DFT results

r²SCAN gives ZrFe4B4 in P42/nmc a 4d orbital population per Zr atom (occupied states) of 2.9, an occupied Zr 4d band center relative to the Fermi level of -2.95 eV, a 3d orbital population per Fe atom (occupied states) of 6.9, an occupied Fe 3d band center relative to the Fermi level of -2.16 eV, a 2p orbital population per B atom (occupied states) of 2.6 and an occupied B 2p band center relative to the Fermi level of -4.42 eV.

r²SCAN gives FePd2Zn in P4/mmm a 3d orbital population per Fe atom (occupied states) of 6.5, an occupied Fe 3d band center relative to the Fermi level of -3.42 eV, a 4d orbital population per Pd atom (occupied states) of 9.4, an occupied Pd 4d band center relative to the Fermi level of -3.41 eV, a 3d orbital population per Zn atom (occupied states) of 10 and an occupied Zn 3d band center relative to the Fermi level of -7.48 eV.

r²SCAN predicts that Ba2AgZn4Si3 in P-4m2 has a 3p orbital population per Si atom (occupied states) of 4.0 and an occupied Si 3p band center relative to the Fermi level of -2.55 eV.

r²SCAN+rVV10 gives RbH2SI in Pmma a 4p orbital population per Rb atom (occupied states) of 6.0, a centroid of the occupied Rb 4p PDOS (E_VBM = 0) of -9.73 eV, a 1s orbital population per H atom (occupied states) of 0.6, a centroid of the occupied H 1s PDOS (E_VBM = 0) of -5.18 eV, a 3p orbital population per S atom (occupied states) of 4.5 and a 5p orbital population per I atom (occupied states) of 5.7.

r²SCAN+rVV10 gives KErTe2 in R-3m a 3p orbital population per K atom (occupied states) of 6.0, a centroid of the occupied K 3p PDOS (E_VBM = 0) of -13.88 eV, a 5d orbital population per Er atom (occupied states) of 1.8, a 5s orbital population per Te atom (occupied states) of 1.7, a centroid of the occupied Te 5s PDOS (E_VBM = 0) of -10.24 eV and a 5p orbital population per Te atom (occupied states) of 4.8.

r²SCAN gives TiFeRh6 in P4/mmm a 3d orbital population per Ti atom (occupied states) of 2.7, an occupied Ti 3d band center relative to the Fermi level of -2.39 eV, a 3d orbital population per Fe atom (occupied states) of 6.4, an occupied Fe 3d band center relative to the Fermi level of -3.66 eV, a 4d orbital population per Rh atom (occupied states) of 8.2 and an occupied Rh 4d band center relative to the Fermi level of -2.84 eV.

r²SCAN predicts that NbCo4Ga in F-43m has a 4p orbital population per Ga atom (occupied states) of 2.7 and an occupied Ga 4p band center relative to the Fermi level of -3.91 eV.

r²SCAN+U gives Gd2Cu(SO4)2(TeO3)2 in P-1 a 5d orbital population per Gd atom (occupied states) of 1.1, a centroid of the occupied Gd 5d PDOS (E_VBM = 0) of -3.64 eV, a 4f orbital population per Gd atom (occupied states) of 7.1, a centroid of the occupied Gd 4f PDOS (E_VBM = 0) of -2.85 eV, a 3d orbital population per Cu atom (occupied states) of 9.2 and a centroid of the occupied Cu 3d PDOS (E_VBM = 0) of -3.00 eV.

r²SCAN predicts that MnRh2Zn in P4/mmm has a 3d orbital population per Mn atom (occupied states) of 5.5, an occupied Mn 3d band center relative to the Fermi level of -2.80 eV, a 4d orbital population per Rh atom (occupied states) of 8.6, an occupied Rh 4d band center relative to the Fermi level of -2.38 eV, a 3d orbital population per Zn atom (occupied states) of 10 and an occupied Zn 3d band center relative to the Fermi level of -6.81 eV.

r²SCAN gives LiLaTiO4 in P4/nmm a 5d orbital population per La atom (occupied states) of 1.1, a centroid of the occupied La 5d PDOS (E_VBM = 0) of -2.04 eV, a 4f orbital population per La atom (occupied states) of 0.2, a centroid of the occupied La 4f PDOS (E_VBM = 0) of -1.17 eV, a 3d orbital population per Ti atom (occupied states) of 2.0 and a centroid of the occupied Ti 3d PDOS (E_VBM = 0) of -3.24 eV.

r²SCAN gives strontium nitride bromide in R-3m a 2p orbital population per N atom (occupied states) of 4.9, a centroid of the occupied N 2p PDOS (E_VBM = 0) of -0.31 eV, a 4p orbital population per Br atom (occupied states) of 5.7 and a centroid of the occupied Br 4p PDOS (E_VBM = 0) of -4.17 eV.

r²SCAN+rVV10 gives Y3BiTe in Pnma a 4d orbital population per Y atom (occupied states) of 2.2, an occupied Y 4d band center relative to the Fermi level of -2.05 eV, a 6s orbital population per Bi atom (occupied states) of 1.6, an occupied Bi 6s band center relative to the Fermi level of -11.54 eV, a 6p orbital population per Bi atom (occupied states) of 3.8 and an occupied Bi 6p band center relative to the Fermi level of -3.06 eV.

r²SCAN gives Cu9(PO4)8 in P-1 a 3d orbital population per Cu atom (occupied states) of 9.1, an occupied Cu 3d band center relative to the Fermi level of -2.78 eV, a 3p orbital population per P atom (occupied states) of 1.0, an occupied P 3p band center relative to the Fermi level of -5.78 eV, a 2p orbital population per O atom (occupied states) of 5.0 and an occupied O 2p band center relative to the Fermi level of -3.73 eV.

r²SCAN+rVV10 predicts that Sr2InNpS6 in P21/c has a 3p orbital population per S atom (occupied states) of 4.8 and a centroid of the occupied S 3p PDOS (E_VBM = 0) of -1.99 eV.

r²SCAN gives Ba2AlAmO5 in P21 a 5p orbital population per Ba atom (occupied states) of 5.8, a centroid of the occupied Ba 5p PDOS (E_VBM = 0) of -13.38 eV, a 3p orbital population per Al atom (occupied states) of 0.7, a centroid of the occupied Al 3p PDOS (E_VBM = 0) of -4.99 eV, a 6d orbital population per Am atom (occupied states) of 1.2 and a centroid of the occupied Am 6d PDOS (E_VBM = 0) of -4.50 eV.

r²SCAN predicts that ScIn(AsO4)2 in I-4m2 has a 3d orbital population per Sc atom (occupied states) of 1.1, a centroid of the occupied Sc 3d PDOS (E_VBM = 0) of -2.57 eV, a 5s orbital population per In atom (occupied states) of 0.5, a centroid of the occupied In 5s PDOS (E_VBM = 0) of -5.28 eV, a 5p orbital population per In atom (occupied states) of 0.7 and a centroid of the occupied In 5p PDOS (E_VBM = 0) of -3.69 eV.

r²SCAN predicts that K2MgAu4S4 in Ibam has a 3p orbital population per K atom (occupied states) of 6.0, a centroid of the occupied K 3p PDOS (E_VBM = 0) of -13.51 eV, a 5d orbital population per Au atom (occupied states) of 9.6, a centroid of the occupied Au 5d PDOS (E_VBM = 0) of -2.85 eV, a 3p orbital population per S atom (occupied states) of 5.0 and a centroid of the occupied S 3p PDOS (E_VBM = 0) of -2.62 eV.

r²SCAN gives SrAlON in Pca21 a 3p orbital population per Al atom (occupied states) of 0.8, a centroid of the occupied Al 3p PDOS (E_VBM = 0) of -3.17 eV, a 2p orbital population per O atom (occupied states) of 5.3, a centroid of the occupied O 2p PDOS (E_VBM = 0) of -3.26 eV, a 2p orbital population per N atom (occupied states) of 4.7 and a centroid of the occupied N 2p PDOS (E_VBM = 0) of -2.03 eV.

r²SCAN+rVV10 predicts that C18H16Cl2N2O2 in P-1 has a 2p orbital population per C atom (occupied states) of 2.7, a centroid of the occupied C 2p PDOS (E_VBM = 0) of -4.71 eV, a 1s orbital population per H atom (occupied states) of 0.7, a centroid of the occupied H 1s PDOS (E_VBM = 0) of -6.02 eV, a 2p orbital population per O atom (occupied states) of 4.7 and a centroid of the occupied O 2p PDOS (E_VBM = 0) of -2.99 eV.

r²SCAN predicts that TiAuAl in P63/mmc has a 3d orbital population per Ti atom (occupied states) of 2.9, an occupied Ti 3d band center relative to the Fermi level of -1.77 eV, a 5d orbital population per Au atom (occupied states) of 9.5, an occupied Au 5d band center relative to the Fermi level of -5.88 eV, a 3p orbital population per Al atom (occupied states) of 2.6 and an occupied Al 3p band center relative to the Fermi level of -3.54 eV.

r²SCAN predicts that Ag3In2(AsO4)3 in C2/c has a 4d orbital population per Ag atom (occupied states) of 9.9, a centroid of the occupied Ag 4d PDOS (E_VBM = 0) of -1.63 eV, a 5s orbital population per In atom (occupied states) of 0.5, a centroid of the occupied In 5s PDOS (E_VBM = 0) of -7.11 eV, a 5p orbital population per In atom (occupied states) of 0.7 and a centroid of the occupied In 5p PDOS (E_VBM = 0) of -5.46 eV.

r²SCAN predicts that CmZnSbO in P4/nmm has a 5s orbital population per Sb atom (occupied states) of 1.7, a centroid of the occupied Sb 5s PDOS (E_VBM = 0) of -9.66 eV, a 5p orbital population per Sb atom (occupied states) of 4.3, a centroid of the occupied Sb 5p PDOS (E_VBM = 0) of -2.88 eV, a 2p orbital population per O atom (occupied states) of 4.8 and a centroid of the occupied O 2p PDOS (E_VBM = 0) of -4.94 eV.

r²SCAN predicts that TiNiGe in Pnma has a 4p orbital population per Ge atom (occupied states) of 3.3 and an occupied Ge 4p band center relative to the Fermi level of -3.70 eV.

r²SCAN predicts that RhCu in Pmmn has a 4d orbital population per Rh atom (occupied states) of 8.3, an occupied Rh 4d band center relative to the Fermi level of -2.82 eV, a 3d orbital population per Cu atom (occupied states) of 9.7 and an occupied Cu 3d band center relative to the Fermi level of -2.63 eV.

r²SCAN predicts that Zn2AuInS4 in I-42m has a 5p orbital population per In atom (occupied states) of 1.6, a 3p orbital population per S atom (occupied states) of 5.0 and a centroid of the occupied S 3p PDOS (E_VBM = 0) of -3.37 eV.

r²SCAN+rVV10 predicts that Rb2CaPaSe4 in P2/m has a 4p orbital population per Rb atom (occupied states) of 6.0, a centroid of the occupied Rb 4p PDOS (E_VBM = 0) of -11.83 eV, a 6d orbital population per Pa atom (occupied states) of 2.4, a 5f orbital population per Pa atom (occupied states) of 1.8, a centroid of the occupied Pa 5f PDOS (E_VBM = 0) of -0.98 eV and a 4p orbital population per Se atom (occupied states) of 4.9.

r²SCAN predicts that Cu6AlSi in Pmm2 has a 3d orbital population per Cu atom (occupied states) of 9.7, an occupied Cu 3d band center relative to the Fermi level of -3.60 eV, a 3p orbital population per Al atom (occupied states) of 2.9, an occupied Al 3p band center relative to the Fermi level of -4.03 eV, a 3p orbital population per Si atom (occupied states) of 3.4 and an occupied Si 3p band center relative to the Fermi level of -4.52 eV.

r²SCAN+rVV10 gives K5CoPoO2 in P4/mmm a 3p orbital population per K atom (occupied states) of 6.0, a centroid of the occupied K 3p PDOS (E_VBM = 0) of -14.91 eV, a 3d orbital population per Co atom (occupied states) of 7.5, a centroid of the occupied Co 3d PDOS (E_VBM = 0) of -1.80 eV, a 6p orbital population per Po atom (occupied states) of 5.3 and a centroid of the occupied Po 6p PDOS (E_VBM = 0) of -2.07 eV.

r²SCAN+rVV10 predicts that C9H6CoN6O2 in C2/m has a 2p orbital population per N atom (occupied states) of 3.1, a centroid of the occupied N 2p PDOS (E_VBM = 0) of -5.83 eV, a 1s orbital population per H atom (occupied states) of 0.7 and a centroid of the occupied H 1s PDOS (E_VBM = 0) of -7.65 eV.

r²SCAN gives Hf2Ru5B2Sb in P4/mbm a 5s orbital population per Sb atom (occupied states) of 1.3, an occupied Sb 5s band center relative to the Fermi level of -11.13 eV, a 5p orbital population per Sb atom (occupied states) of 3.1 and an occupied Sb 5p band center relative to the Fermi level of -4.93 eV.

r²SCAN predicts that Sr3Pt2In3 in C2/m has a 5d orbital population per Pt atom (occupied states) of 9.2, an occupied Pt 5d band center relative to the Fermi level of -3.09 eV, a 5s orbital population per In atom (occupied states) of 1.5, an occupied In 5s band center relative to the Fermi level of -5.33 eV, a 5p orbital population per In atom (occupied states) of 2.5 and an occupied In 5p band center relative to the Fermi level of -1.88 eV.

r²SCAN predicts that La3O2N in Fddd has a 5d orbital population per La atom (occupied states) of 1.6, an occupied La 5d band center relative to the Fermi level of -3.11 eV, a 4f orbital population per La atom (occupied states) of 0.2, an occupied La 4f band center relative to the Fermi level of -2.99 eV, a 2p orbital population per O atom (occupied states) of 4.8 and an occupied O 2p band center relative to the Fermi level of -5.11 eV.